First-principles data

We ran GGA-PBE on In2Ga2AsSb3 (Amm2) (remark: doubtful: it includes the strain energy of another functional's geometry) and found that its E_form is -0.1 eV per atom.